Computed values

Compound, Symmetry, Method, Mean Te NN distance [Å]
Ti₂La₄N₄TeS₃, "Amm2, No. 38", hybrid DFT (HSE06), 3.163
ZrTe₃, "P2₁/m, No. 11", r²SCAN+D3(BJ), 2.883